* SiH2(NEt2)2 adsorbed on α-cristobalite SiO2(101) with 4.9 Si-CH3 per nm², coverage 0.61 per nm², intact: r2SCAN+rVV10 net Bader charge of the adsorbate 0.02 e, VL shift upon adsorption -0.10 eV
* phenol adsorbed on bare NiAl(110), coverage 1.08 per nm², intact: r2SCAN+rVV10 net Bader charge of the adsorbate -0.10 e, ΔΦ -0.83 eV